Within r2SCAN meta-GGA, InTi₂ [P6₃/mmc] is found to have an enthalpy of formation of -0.19 eV per atom.
In3BP4 [Pmm2] was studied in HSE06 hybrid DFT, where its enthalpy of formation equals -0.14 eV per atom.
In₅BAs₆ [Pm] was studied in PET-OMAD-S (machine-learned potential), where its enthalpy of formation equals -0.03 eV per atom.
Within HSE06 hybrid DFT, CoRh [P4mm] (remark: doubtful: it includes the strain energy of another functional's geometry) is found to have an enthalpy of formation of -0.11 eV per atom.
SrCaRu4Ga10 [C2/m] was studied in r2SCAN+D3(BJ)-ATM, where its enthalpy of formation equals -0.36 eV per atom.
Bi₂Te₂Se [Cm] was studied in r2SCAN+D3(BJ), where its enthalpy of formation equals -0.30 eV per atom. As measured, Bi2Te2Se (R-3m) has a formation enthalpy of -112 kJ/mol.
Within r2SCAN+rVV10, ZnAgMn [P4/nmm] (remark: doubtful: a missing or small moment may come from starting with too little spin, or none) is found to have an enthalpy of formation of 0.14 eV per atom.
FeCd₄OSe₄ [I4̄] was studied in HSE06 hybrid DFT (remark: doubtful: it includes the strain energy of another functional's geometry), where its enthalpy of formation equals -0.77 eV per atom.
Al₂In₂Se₃S [Cm] was studied in DFT (PBEsol), where its enthalpy of formation equals -0.64 eV per atom.
Within HSE06 hybrid DFT, Co4ZnGa3 [R-3m] (remark: doubtful: it includes the strain energy of another functional's geometry) is found to have an enthalpy of formation of -0.02 eV per atom.
Within DFT (PBEsol), Sr₂As [I4/mmm] is found to have an enthalpy of formation of -0.89 eV per atom.
Within HSE06 hybrid DFT, Hf4MoGe3 [I4/mcm] (remark: doubtful: it includes the strain energy of another functional's geometry) is found to have an enthalpy of formation of -0.66 eV per atom.
W₄Ti₃HfAs₈ [Cm] was studied in DFT (PBEsol), where its enthalpy of formation equals -0.50 eV per atom.
Within r2SCAN+rVV10, NiPt₂Co [Pmm2] (remark: doubtful: it includes the strain energy of another functional's geometry) is found to have an enthalpy of formation of -0.08 eV per atom.
Within PET-OMat-S+D3(BJ) (machine-learned potential), TiSe₅ [Cmcm] is found to have an enthalpy of formation of -0.56 eV per atom.
CuPtPd₅Co₄Fe [Pm] was studied in HSE06 hybrid DFT (remark: doubtful: the cell isn't fully relaxed), where its enthalpy of formation equals -0.40 eV per atom.
Within DFT (PBEsol), CuPt₃Co₂ [P4/mmm] is found to have an enthalpy of formation of -0.10 eV per atom.
Within r2SCAN meta-GGA, Ni₆Fe₃Mn [P2₁/m] is found to have an enthalpy of formation of -0.13 eV per atom.
KGeO6I [P312] was studied in DFT (PBEsol), where its enthalpy of formation equals -1.18 eV per atom.
La2RhPt3Si4 [P-4m2] was studied in HSE06 hybrid DFT, where its enthalpy of formation equals -1.27 eV per atom.
Within r2SCAN meta-GGA, Cs₂TeCl₄Br₂ [I4/mmm] is found to have an enthalpy of formation of -1.48 eV per atom.
YB₂C₂ [I4/mcm] was studied in PET-OMAD-S (machine-learned potential), where its enthalpy of formation equals -0.49 eV per atom.
Sn₃Co₂RuSc₃ [P6̄2m] was studied in BEEF-vdW (remark: doubtful: it includes the strain energy of another functional's geometry), where its enthalpy of formation equals -0.44 eV per atom.
Within DFT (PBEsol), Mg4La4N4S3O [Cm] is found to have an enthalpy of formation of -1.43 eV per atom.
Within HSE06 hybrid DFT, CrMnAl [I4mm] (remark: doubtful: it includes the strain energy of another functional's geometry) is found to have an enthalpy of formation of 0.73 eV per atom.
Within HSE06 hybrid DFT, WTa₄C₅ [C2/m] (remark: doubtful: it includes the strain energy of another functional's geometry) is found to have an enthalpy of formation of -0.54 eV per atom.
Within HSE06 hybrid DFT, Ga₃AlPd₂Sc₃ [P6̄] is found to have an enthalpy of formation of -0.87 eV per atom.
Within DFT (PBEsol), FeV₂ [P3̄m1] is found to have an enthalpy of formation of -0.20 eV per atom.
GaCuPt₂Sr [I4̄m2] was studied in r2SCAN+SOC (remark: doubtful: it includes the strain energy of another functional's geometry), where its enthalpy of formation equals -0.65 eV per atom.
Co₂Hf₃Si₃ [Cmcm] was studied in SOGGA, where its enthalpy of formation equals -0.97 eV per atom.
Rh₅Ti [Cmmm] was studied in r2SCAN meta-GGA, where its enthalpy of formation equals -0.44 eV per atom.
Within rev-vdW-DF2, SiBiTe3 [P-31m] is found to have an enthalpy of formation of -0.16 eV per atom.